First-principles data

crystal & symmetry & system & theory & remark & result \\
\hline
orthorhombic Lu2InSi2 & Immm, no. 71 & - & DFT-PBEsol & - & formation energy -0.63 eV atom⁻¹ \\
trigonal Hf2TaS2Se4 & P3m1, no. 156 & +1.6% uniaxial strain along [0001] & rev-vdW-DF2 & - & volume 23.1 Å³/atom \\
monoclinic ZrWS4 & P2/m, no. 10 & - & r²SCAN+rVV10 & - & electronic DOS in a window of about ±0.2 eV centered on the Fermi energy 0.543 states/eV per atom \\
tetragonal MgPd6Ga & P4/mmm, no. 123 & - & DFT-PBEsol & - & electronic DOS in a window of about ±0.2 eV centered on the Fermi energy 0.965 states/eV per atom; Voigt–Reuss–Hill shear modulus 45.42 GPa; Young's modulus (Voigt–Reuss–Hill average) 125.0 GPa; c11 193.1 GPa; c12 156.0 GPa; c13 152.5 GPa \\
monoclinic Sn2Si2SbPAs2 & C2, no. 5 & - & DFT-r2SCAN & - & volumetric mass density 4.932 g/cc; mean nearest-neighbour (NN) spacing 2.434 Å; unit-cell edge length a 10.49 Å; b-axis length 6.768 Å; cell length c 6.995 Å; conventional unit cell angle β 126.1 ° \\
FrK2Hg3Sb2 & R-3m & - & DFT-r2SCAN & - & electronic DOS in a window of about ±0.2 eV centered on the Fermi energy 0.944 states/eV per atom \\
orthorhombic TiW2Al6 & C222, no. 21 & - & DFT-HSE06 & - & electronic DOS in a window of about ±0.2 eV centered on the Fermi energy 0.483 states/eV per atom \\
trigonal Be3Hg3SeTe5 & P3m1, no. 156 & - & DFT-HSE06 & - & electron effective mass m* 0.10 m0 \\
monoclinic Ge6Se5Te & C2/m, no. 12 & at 2 GPa & DFT-r2SCAN & - & distance from germanium to the furthest atom in its first coordination sphere 3.066 Å; volumetric strain -4.507 % \\
Zr2MoGe2 & P4/mbm & - & DFT-r2SCAN & - & volumetric mass density 7.878 g/cc; mean nearest-neighbour (NN) spacing 2.625 Å; unit-cell edge length a 6.827 Å; cell length c 3.832 Å; mean bond length between the Zr site and its 6 nearest neighbours 2.791 Å \\
β-CoGa & - & - & DFT (LDA) & - & electronic DOS in a window of about ±0.2 eV centered on the Fermi energy 0.706 states/eV per atom; average Fermi velocity 2.695 10⁵ m/s \\
Ga2Al2PSb3 & P1 & P1 order with 42% unlike pairs & PET-OMAD-S+D3(BJ) (machine-learned potential) & - & speed of sound (longitudinal, polycrystalline) 4.555 km s⁻¹; polycrystalline shear wave velocity 2.477 km s⁻¹; Debye temperature from elastic wave velocities 279.4 K \\
Mn4SnSe8 & R-3m & spins ferromagnetic & DFT-HSE06 & - & theoretical band gap 0.00 eV \\
C10H16N2O2 & P-1 & at 1 GPa & HSE06+D3 & - & theoretical band gap 4.18 eV \\
orthorhombic Ti6Nb3FeRu2 & Cmmm, no. 65 & -3% uniaxial strain along [100] & DFT-PBEsol & - & electronic DOS in a window of about ±0.4 eV centered on the Fermi energy 0.849 states/eV per atom; elastic strain energy 5.083 meV/atom; uniaxial tensile stress (negative in compression) -3.381 GPa \\
tetragonal CaCuZn2Se4 & I-42m, no. 121 & -1.2% uniaxial strain along [110] & DFT-PBEsol & doubtful: the average over energy may be far from the value at the Fermi level itself, and can even change the other way & electronic DOS in a window of about ±0.2 eV centered on the Fermi energy 0.922 states/eV per atom \\
monoclinic BaAl4O7 & C2/c, no. 15 & - & MACE-MPA-0 (machine-learned potential) & - & Voigt–Reuss–Hill shear modulus 45.95 GPa; Young's modulus (Voigt–Reuss–Hill average) 118.7 GPa; Poisson's ratio from the Hill-averaged bulk and shear moduli 0.291; speed of sound (longitudinal, polycrystalline) 6.718 km s⁻¹; polycrystalline shear wave velocity 3.647 km s⁻¹; Debye temperature from elastic wave velocities 499.0 K \\
trigonal PbHgZn2Se4 & P3m1, no. 156 & - & DFT-r2SCAN & - & formation energy -0.54 eV atom⁻¹ \\
Hf2NiSi2 & C2/m & -1.2% biaxial strain in the (001) plane & HSE12s & - & electronic DOS in a window of about ±0.2 eV centered on the Fermi energy 0.400 states/eV per atom; elastic strain energy 4.605 meV/atom; mean in-plane normal stress in the tension-positive convention -4.101 GPa \\
triclinic C4H8N2O2Se & P-1, no. 2 & at 3 GPa & rVV10 & - & theoretical minimum direct energy gap 2.057 eV \\
tetragonal Fe2Co2Al3Si & P4/mmm, no. 123 & +2% uniaxial strain along [001], other dimensions held & PBEsol+DMFT & - & theoretical band gap 0.00 eV \\
monoclinic AuBiTe & C2/c, no. 15 & +1.6% biaxial strain in the (001) plane & DFT-PBEsol & doubtful: it relaxed to a cell whose proportions differ from the given one's by over 8% & elastic strain energy 3.223 meV/atom; mean in-plane normal stress in the tension-positive convention 1.402 GPa \\
orthorhombic Ir5Ni3 & Cmmm, no. 65 & - & DFT-r2SCAN & - & volumetric mass density 18.12 g/cc; mean nearest-neighbour (NN) spacing 2.609 Å; unit-cell edge length a 7.319 Å; b-axis length 7.568 Å; cell length c 3.763 Å; mean bond length between the Ir site and its 12 nearest neighbours 2.643 Å \\
orthorhombic Ti2ZnGa3 & Cmmm, no. 65 & -0.5% uniaxial strain along [100] & HISS & - & electronic DOS in a window of about ±0.2 eV centered on the Fermi energy 0.270 states/eV per atom \\
RbCrS2O8 & P-3 & +2.4% shear strain between [0001] and [1-100] & DFT-HSE06 & - & mean nearest-neighbour (NN) spacing 1.628 Å; shortest center-to-vertex distance in the S coordination polyhedron 1.439 Å; distance from sulfur to the furthest atom in its first coordination sphere 1.473 Å \\
monoclinic C14H8S2 & P2_1/c, no. 14 & - & SCC-DFTB+LJ (tight binding) & doubtful & hole effective mass (harmonic mean over directions) 8.160 m0 \\
cubic Ir5NiSe8 & F-43m, no. 216 & - & DFT-PBEsol & - & formation energy -0.20 eV atom⁻¹ \\
Cr2Cu3Ge & P63/mmc & - & DFT-r2SCAN & not the ground state & net spin moment 1.36 μ_B/atom \\
tetragonal Ni2AuZn & P4/mmm, no. 123 & at 2.5 GPa & DFT-HSE06 & doubtful: the cell isn't fully relaxed & theoretical band gap 0.00 eV \\
tetragonal Zr4Al & I4/mmm, no. 139 & - & DFT-r2SCAN & - & electronic DOS in a window of about ±0.2 eV centered on the Fermi energy 1.090 states/eV per atom \\
triclinic La2AgAuO4 & P-1, no. 2 & +2% uniaxial strain along [010], other dimensions held & SCAN & - & hole effective mass (harmonic mean over directions) 0.864 m0 \\
CoAg2 & I4/mmm & - & LDA (VWN) & - & theoretical band gap 0.00 eV \\